Calculated properties

GGA-PBEsol run on ordered Al0.75In0.25P in No. 215, +1% uniaxial strain along [001] finished: calculated band gap E_g = 1.6 eV
PET-OMat-S (machine-learned potential) run on ordered Hf0.2Ti0.8N in No. 87 finished: lowest optical phonon frequency at Γ (imaginary shown as negative) = 156.6 1/cm
GGA-PBEsol run on SnTiSr2O6 in No. 225, -1% biaxial strain in the (001) plane (remark: doubtful) finished: hole effective mass m_h* harmonically averaged over directions = 1.081 m_e
GGA-PBE run on Pr2Co2Pt6As in Amm2 finished: enthalpy of formation = -0.7 eV atom⁻¹